First-principles data

## SiH$_2$Br$_2$/t-MoSi$_2$(112) (Si-terminated)
rev-vdW-DF2 results
longest Br–Si bond in the adsorbed species: 2.24 Å
longest Si–H bond in the adsorbed species: 1.49 Å